Simulation summary

Compound; Functional; TS Al···H distance (bond cleavage) [Å]; Ti-H bond length in the transition state (forming bond) [Å]; Magnitude of the imaginary frequency at the transition state in the rigid-slab approximation [cm-1]; net charge on the adsorbate at the saddle point (Bader partitioning) [e]; Zero-point vibrational energy correction to the forward reaction barrier [eV]
conversion of adsorbed Ti(CH3)Cl2 and adsorbed AlH3Cl into adsorbed TiH(CH3)Cl2 and adsorbed AlH2Cl on Al-terminated Al3Ti(110); rev-vdW-DF2; 2.24; 3.14; 306; -2.83; -0.05